Simulation summary

LAK on r²SCAN geometries run on In-Ga-Zn oxide (amorphous, 1:3:2 metal atomic ratio), O atom (bonded to 1 In and 3 Ga; to 1 In and 2 Ga without the defect; 3.71 Å from the defect) at an O vacancy holding one H (charge +1; as H on metal; the missing O was bonded to 3 Ga; nearest metals Ga at 1.7 Å, Ga at 2.0 Å, Ga at 2.2 Å, Ga at 3.5 Å and Ga at 3.5 Å) (remark: such values missed their lab check; a learned potential made the glass) finished: quadrupole coupling C_Q of ¹⁷O = 2.66 MHz
r²SCAN with semicore states run on a-InZnO (In:Zn = 5:1), O atom (bonded to 4 In at 2.12 to 2.36 Å), defect-free, quenched sample 1 (remark: such values missed their lab check; a learned potential made the glass) finished: quadrupole coupling C_Q of ¹⁷O = 2.84 MHz
HSE06 on r²SCAN geometries run on non-crystalline InGaZnO4 formed by cooling at 270 kelvin per picosecond, O atom (bonded to 3 In and 1 Zn; 2.76 Å from the defect) at interstitial H (charge -1; as H on metal; nearest metals Zn at 1.6 Å, In at 1.9 Å, Zn at 2.9 Å, In at 3.1 Å and Ga at 3.2 Å) (remark: such values missed their lab check; a learned potential made the glass; usually not the lowest form at this charge) finished: quadrupole coupling C_Q of ¹⁷O = 1.37 MHz
r2SCAN meta-GGA run on a-InZnO (In:Zn = 1:1), O atom (bonded to 4 In; to 3 In without the defect; 3.47 Å from the defect) at an O vacancy holding one H (charge +1; as H on metal; the missing O was bonded to 4 In; nearest metals In at 2.1 Å, In at 2.1 Å, In at 2.4 Å, In at 2.5 Å and In at 3.6 Å) (remark: such values missed their lab check; a learned potential made the glass) finished: quadrupole coupling C_Q of ¹⁷O = 3.13 MHz, field-gradient asymmetry η = 0.62
LAK on r²SCAN geometries run on a-InZnO (In:Zn = 1:2), O atom (bonded to 1 In and 3 Zn; 3.45 Å from the defect) at interstitial H (charge -1; as H on metal; nearest metals Zn at 1.7 Å, Zn at 1.7 Å, Zn at 1.8 Å, Zn at 2.8 Å and In at 3.2 Å) (remark: such values missed their lab check; a learned potential made the glass; it may ionize in a larger cell; usually not the lowest form at this charge) finished: quadrupole coupling C_Q of ¹⁷O = -1.93 MHz
r²SCAN with semicore states run on In-Ga-Zn oxide (amorphous, 10:1:1 metal atomic ratio), O atom (bonded to 4 In at 2.10 to 2.19 Å), defect-free, quenched sample 3 (remark: such values missed their lab check; a learned potential made the glass) finished: quadrupole coupling C_Q of ¹⁷O = -1.91 MHz
HSE06 on r²SCAN geometries run on In-Ga-Zn oxide (amorphous, 3:1:2 metal atomic ratio), O atom (bonded to 2 Ga and 2 Zn at 1.86 to 2.08 Å), defect-free, quenched sample 2 (remark: such values missed their lab check; a learned potential made the glass) finished: quadrupole coupling C_Q of ¹⁷O = -3.43 MHz
r2SCAN meta-GGA run on amorphous Ga2O3, O atom (bonded to 3 Ga; 2.66 Å from the defect) at interstitial H (charge -1; as a hydroxyl; nearest metals Ga at 2.4 Å, Ga at 2.4 Å, Ga at 2.5 Å, Ga at 2.8 Å and Ga at 3.2 Å) (remark: such values missed their lab check; a learned potential made the glass; metals trap two of the electrons, and in HSE06 such forms are almost never as stable as charge +1; includes a lasting rearrangement of the glass) finished: quadrupole coupling C_Q of ¹⁷O = 6.31 MHz, field-gradient asymmetry η = 0.19
HSE06 on r²SCAN geometries run on amorphous In-Ga oxide (In:Ga = 2:1), O atom (bonded to 1 In and 2 Ga; 3.42 Å from the defect) at an O vacancy (charge 0; the missing O was bonded to 1 In and 2 Ga; nearest metals Ga at 2.0 Å, In at 2.1 Å, Ga at 2.3 Å, In at 2.4 Å and In at 3.2 Å) (remark: such values missed their lab check; a learned potential made the glass) finished: quadrupole coupling C_Q of ¹⁷O = -2.68 MHz
LAK on r²SCAN geometries run on a-GaZnO (Ga:Zn = 1:5), O atom (bonded to 1 Ga and 3 Zn; 2.87 Å from the defect) at interstitial H (charge -1; as a hydroxyl; nearest metals Zn at 2.4 Å, Zn at 2.4 Å, Zn at 2.6 Å, Zn at 2.6 Å and Zn at 2.7 Å) (remark: such values missed their lab check; a learned potential made the glass; metals trap two of the electrons, and in HSE06 such forms are almost never as stable as charge +1; includes a lasting rearrangement of the glass) finished: quadrupole coupling C_Q of ¹⁷O = -1.61 MHz
HSE06 on r²SCAN geometries run on In-Ga-Zn oxide (amorphous, 1:2:1 metal atomic ratio), O atom (bonded to 1 In, 1 Ga and 1 Zn; 2.95 Å from the defect) at an O vacancy holding one H (charge +1; as H on metal; the missing O was bonded to 1 In, 2 Ga and 1 Zn; nearest metals Ga at 1.8 Å, Ga at 2.1 Å, In at 2.2 Å, Zn at 2.4 Å and Zn at 3.6 Å) (remark: such values missed their lab check; a learned potential made the glass) finished: quadrupole coupling C_Q of ¹⁷O = 4.62 MHz
LAK on r²SCAN geometries run on a-InGaO (In:Ga = 3:1), O atom (bonded to 4 In; 2.14 Å from the defect) at interstitial H (charge -1; as H on metal; nearest metals Ga at 1.5 Å, In at 2.3 Å, In at 2.5 Å, In at 3.3 Å and Ga at 3.4 Å) (remark: such values missed their lab check; a learned potential made the glass; usually not the lowest form at this charge; includes a lasting rearrangement of the glass) finished: quadrupole coupling C_Q of ¹⁷O = -2.52 MHz
HSE06 on r²SCAN geometries run on In-Ga-Zn oxide (amorphous, 4:1:1 metal atomic ratio), O atom (bonded to 3 In; 3.96 Å from the defect) at an O vacancy holding one H (charge -1; as H on metal; the missing O was bonded to 2 In and 2 Ga; nearest metals Ga at 1.8 Å, Ga at 2.2 Å, In at 2.3 Å, In at 2.3 Å and Ga at 3.4 Å) (remark: such values missed their lab check; a learned potential made the glass; the structure isn't a minimum in HSE06; it may ionize in a larger cell; metals trap two of the electrons, and in HSE06 such forms are almost never as stable as charge +1) finished: quadrupole coupling C_Q of ¹⁷O = 5.83 MHz
HSE06 on r²SCAN geometries run on In-Ga-Zn oxide (amorphous, 2:1:3 metal atomic ratio), O atom (bonded to 2 In and 2 Zn; 2.74 Å from the defect) at an O vacancy holding two H (charge 0; as two H on metals; the missing O was bonded to 1 In and 2 Zn; nearest metals Zn at 2.2 Å, In at 2.2 Å, Zn at 2.4 Å, In at 2.9 Å and Zn at 3.2 Å) (remark: such values missed their lab check; a learned potential made the glass) finished: quadrupole coupling C_Q of ¹⁷O = 3.12 MHz
r2SCAN meta-GGA run on In-Ga-Zn oxide (amorphous, 2:2:1 metal atomic ratio), O atom (bonded to 1 In, 2 Ga and 1 Zn; to 1 In and 2 Ga without the defect; 2.98 Å from the defect) at interstitial H (charge -1; as H on metal; nearest metals Zn at 1.8 Å, In at 1.8 Å, Ga at 2.5 Å, Ga at 3.1 Å and In at 3.2 Å) (remark: such values missed their lab check; a learned potential made the glass; usually not the lowest form at this charge; the sign means little, as η is near 1) finished: quadrupole coupling C_Q of ¹⁷O = 2.91 MHz, field-gradient asymmetry η = 0.96
r2SCAN meta-GGA run on amorphous In-Ga-Zn oxide (In:Ga:Zn = 1:3:6), O atom (bonded to 1 In, 1 Ga and 2 Zn; 3.71 Å from the defect) at interstitial H (charge +1; as a hydroxyl; nearest metals Zn at 2.4 Å, Zn at 2.5 Å, Zn at 2.7 Å, Ga at 2.9 Å and In at 2.9 Å) (remark: such values missed their lab check; a learned potential made the glass) finished: quadrupole coupling C_Q of ¹⁷O = 2.56 MHz, field-gradient asymmetry η = 0.65